Q: What does r2SCAN+rVV10 give for CuAlBr4 (cuprous aluminum tetrabromide) [Pna21, orthorhombic]?
A: The enthalpy of formation is -1.0 eV atom⁻¹.